Task: estimate the scalar-relativistic ωB97M-V result for an isolated neutral Be–Cd atom pair (most stable electronic state found, E = 0 for the dissociated atoms) (remark: not checked against measurements).
Answer: interaction energy at a separation of 1.5 Å 6.919 eV, interaction energy at a separation of 1.6 Å 5.071 eV, interaction energy at a separation of 1.8 Å 2.642 eV, interaction energy at a separation of 2 Å 1.336 eV, interaction energy at a separation of 2.2 Å 0.647 eV and interaction energy at a separation of 2.4 Å 0.292 eV